DFT results

r2SCAN+rVV10 predicts that Se-Sb-Ge glass (11 at.% Sb and 10 at.% Ge, balance Se) (remark: a learned potential made the glass) has a density of 4.469 g/cm³, a Young's modulus of 13.9 GPa, a mean coordination of 2.34, a mean bond length of 2.449 Å and a formation energy of -0.0694 eV/atom.
r2SCAN with HSE06's shift predicts that niobium lanthanum germanium titanium oxide glass (Nb<sub>0.38</sub>La<sub>0.27</sub>Ge<sub>0.23</sub>Ti<sub>0.12</sub>O<sub>2.055</sub>) (remark: a learned potential made the glass) has a calculated Tauc gap of 4.53 eV and a refractive index at 633 nm of 2.042.
r2SCAN+rVV10 gives Te-Sb-Ge-Se glass (23 at.% Sb, 9 at.% Ge and 5 at.% Se, balance Te) (remark: a learned potential made the glass) a density of 5.699 g/cm³, a Young's modulus of 20.9 GPa, a mean coordination of 2.61, a mean bond length of 2.813 Å and a formation energy of 0.0165 eV/atom.
r2SCAN meta-GGA gives Zr/Ti-doped HfO<sub>2</sub> glass (12 cation % Zr and 10 cation % Ti) (remark: a learned potential made the glass) a static dielectric constant of 20.0.
r2SCAN meta-GGA gives Si-N-O glass (17 at.% N and 9 at.% O, balance Si, density 2.383 g/cm³) (remark: a learned potential made the glass) a static dielectric constant of 13.7.
r2SCAN+rVV10 predicts that Si-Se-As-Sb glass (30 at.% Se, 28 at.% As and 5 at.% Sb, balance Si) (remark: a learned potential made the glass) has a density of 3.795 g/cm³, a Young's modulus of 32.7 GPa, a mean coordination of 3.07, a mean bond length of 2.389 Å and a formation energy of -0.109 eV/atom.
r2SCAN meta-GGA predicts that In-Al-O glass (cation ratio In:Al = 68:32) (remark: a learned potential made the glass) has a static dielectric constant of 13.5.
r2SCAN meta-GGA gives silicon magnesium oxide glass (Si<sub>0.57</sub>Mg<sub>0.43</sub>O<sub>1.57</sub>) (remark: a learned potential made the glass) a static dielectric constant of 6.45.
r2SCAN with HSE06's shift gives Al-La-Ti-O glass (cation ratio Al:La:Ti = 76:16:8) (remark: a learned potential made the glass) a calculated Tauc gap of 4.51 eV and a refractive index at 633 nm of 1.811.
r2SCAN with HSE06's shift predicts that amorphous Si70Zr16Sr14 oxynitride with 61% N (remark: a learned potential made the glass) has a calculated Tauc gap of 3.98 eV and a refractive index at 633 nm of 1.981.
r2SCAN meta-GGA predicts that AgGaSe<sub>2</sub> glass (remark: a learned potential made the glass) has a static dielectric constant of 13.3.
r2SCAN+rVV10 predicts that aluminum titanium hafnium oxide glass (Al<sub>0.46</sub>Ti<sub>0.28</sub>Hf<sub>0.26</sub>O<sub>1.77</sub>) (remark: a learned potential made the glass) has a density of 5.320 g/cm³, a Young's modulus of 140 GPa, a mean coordination of the cations of 5.32, a mean bond length of 1.946 Å and a formation energy of -3.38 eV/atom.
r2SCAN+rVV10 gives amorphous Hf57Si34Al9 oxide (remark: a learned potential made the glass) a density of 6.332 g/cm³, a Young's modulus of 113 GPa, a mean coordination of the cations of 5.25, a mean bond length of 1.958 Å and a formation energy of -3.39 eV/atom.
r2SCAN meta-GGA gives zirconium silicon aluminum oxide glass (Zr<sub>0.7</sub>Si<sub>0.2</sub>Al<sub>0.1</sub>O<sub>1.95</sub>) (remark: a learned potential made the glass) a static dielectric constant of 16.5.
r2SCAN meta-GGA gives HfLaON glass (35.3 at.% Hf, 3.5 at.% La, 31.8 at.% O and 29.4 at.% N) (remark: a learned potential made the glass) a static dielectric constant of 26.9.
r2SCAN with HSE06's shift predicts that aluminum silicon barium yttrium oxide glass (Al<sub>0.59</sub>Si<sub>0.16</sub>Ba<sub>0.14</sub>Y<sub>0.11</sub>O<sub>1.51</sub>) (remark: a learned potential made the glass) has a calculated Tauc gap of 6.02 eV and a refractive index at 633 nm of 1.685.